First-principles data

Compound	System	Functional	Remark	Result
elementary step RhCl(CO)$_{2}$* → RhCl(CO)* + CO* on Rh(211) at an Cl precoverage of 5.6 nm⁻²	slab area 1.07 × 10⁻¹⁴ cm² per cell	rev-vdW-DF2	this method missed its lab check on clean surfaces' barriers; the layer rearranges into a higher form than its reference, and a lower one may exist	reaction barrier measured from the adsorbed reactant 0.39 eV; transition-state destabilization relative to the clean surface, both energies referenced to the gas (positive = less stable) 1.59 eV
the reaction H2O2* → OOH* + H* on Mo(110) precovered with 12.5 CO per nm²	1.12 nm² cell	r2SCAN+rVV10//rev-vdW-DF2	the same calculation in rev-vdW-DF2 missed its lab check on clean surfaces' barriers; the barrier may be far too high, as the path may not begin at the reactant's lowest pose; only an estimate, as no saddle converged; a reactant or product has no intact minimum	reaction barrier measured from the adsorbed reactant 0.68 eV